DFT results

## Ruddlesden-Popper Ca4Ti3O10, (001) film at +2% biaxial strain, space group Pc, the ideal Ruddlesden-Popper cell's axes a ≤ b, single domain at 0 K and fixed strain
PBEsol results
remark: the same calculation in r2SCAN+rVV10 missed its lab check; the Ruddlesden-Popper cell can't hold tilts that may lower it; the cell is polar, so this may be a frozen ferroelectric's response
⟨εs⟩: 61.5
out-of-plane static dielectric constant: 30.8
a-axis static dielectric constant: 76.8
static dielectric tensor component εbb: 76.8
static dielectric constant along c: 30.8

## P42/nmc-phase HfO2 with 6.25% Al and 6.25% Gd cation substitution, compensated by vacancies on 3.12% of the O sites, stress-free, Hf28Al2Gd2O62 SQS supercell, one configuration
PBEsol results
remark: the same calculation in r2SCAN+rVV10 missed its lab check; the tetragonal cell is distorted, and is tetragonal only on average
mean static dielectric constant at fixed strain: 27.4
ε_min^S (static, smallest principal value): 23.8
intermediate principal static κ at fixed strain: 25.5
highest principal static relative permittivity at constant strain: 33.0

## perovskite-type BaZrO3 co-doped on the Zr sublattice with 1 Ga and 1 Nb per 8 formula units, most stable ordering found, relaxed to zero stress, space group C2/m, pc axes ordered a ≤ b ≤ c, single domain at 0 K, clamped lattice
PBEsol results
remark: the same calculation in r2SCAN+rVV10 missed its lab check
⟨εs⟩: 79.3
a-axis static dielectric constant: 60.9
static dielectric tensor component εbb: 60.9
static dielectric constant along c: 116

## Zn-doped rock-salt CaO (2 Zn replacing Ca in 16 formula units), one quasi-random cell, stress-free, space group Fmm2, pseudocubic axes a ≤ b ≤ c, single domain at 0 K and fixed strain
r2SCAN+rVV10 with PBEsol's Born charges and ε∞ results
remark: this method missed its lab check; functionals disagree on whether it's polar
⟨εs⟩: 36.7
a-axis static dielectric constant: 28.1
static dielectric tensor component εbb: 41.0
static dielectric constant along c: 41.0

## (Ba, W) co-doped monoclinic HfO2 (P21/c) with 3.12% Ba and 3.12% W on the cation sites, stress-free, Hf30BaWO64 SQS supercell, one configuration
r2SCAN+rVV10 results
mean static dielectric constant at fixed strain: 18.7
ε_min^S (static, smallest principal value): 15.2
intermediate principal static κ at fixed strain: 19.6
highest principal static relative permittivity at constant strain: 21.2

## Pca2_1 ZrO2:(Y,Gd) with 3.12% Y and 3.12% Gd on the cation sublattice and 1.56% charge-compensating V_O on the O sublattice, stress-free, Zr30YGdO63 SQS supercell, one configuration
PBEsol results
mean static dielectric constant at fixed strain: 26.6
static dielectric constant for E ∥ a (long axis), clamped cell: 22.5
b-axis static k value at fixed strain: 28.3
static dielectric constant along the polar c axis at fixed strain: 29.1

## polar orthorhombic (Pca21) Hf0.5Zr0.5O2 with K on 6.25% of the cation sites and compensating vacancies on 4.69% of the O sites, stress-free, one quasi-random Hf15Zr15K2O61 cell
HSE06 results
remark: a more distorted form of the stress-free polar phase is lower
mean static dielectric constant at fixed strain: 22.3
static dielectric constant for E ∥ a (long axis), clamped cell: 20.1
b-axis static k value at fixed strain: 22.9
static dielectric constant along the polar c axis at fixed strain: 23.9

## Hf-alloyed RP Sr5Ti4O13 (1 Ti → Hf per 2 f.u.), stress-free, space group C2, the ideal Ruddlesden-Popper cell's axes a ≤ b, single domain at 0 K and fixed strain
r2SCAN+rVV10 with PBEsol's Born charges and ε∞ results
remark: this method missed its lab check; a very soft mode makes the permittivity uncertain along one axis; functionals disagree on whether it's polar
⟨εs⟩: 342
a-axis static dielectric constant: 476
static dielectric tensor component εbb: 496
static dielectric constant along c: 53.8